Formula, System, Method, Remark, "Shortest adsorbate–surface C–H distance (C of the adsorbate, H of the surface) [Å]", net molecular charge in the adsorbed state (Bader partitioning) [e]
OH-terminated amorphous Al2O3 (7.2 OH nm⁻²), "1-hexene adsorbed, 1.11 nm² supercell", r²SCAN+rVV10, one patch of a glass that a learned potential made; the slab has a lower form, 2.29, 0.04
methylated a-SiO2 (SiOCH model) with 2.8 Si-CH3 and 1.4 OH per nm², "dicarbonyl(cyclopentadienyl)cobalt adsorbed, 1.45 nm² supercell", r²SCAN+rVV10, one patch of a glass that a learned potential made; the slab may have a lower form, 2.50, 0.03